Calculations on a shorted capacitor of polar (Pca21) Hf0.5Zr0.5O2 (001) between Ti-ended TiN(111) electrodes (8 cation planes thick, ordered alloy, rock-salt TiN strained to fit the film, abrupt single-domain model, polarization counted from cubic fluorite, with 1/2 O removed and 1/2 F added for each outermost cation at its top interface, polarized toward the top interface, at the interface that the polarization points away from) with r2SCAN+rVV10 (remark: not checked against measurements) yield an areal density of contacts from the film's Hf to the electrode's Ti of 12.6 per nm², a shortest length of contacts from the film's Hf to the electrode's Ti of 2.94 Å and a mean length of contacts from the film's Hf to the electrode's Ti of 3.40 Å.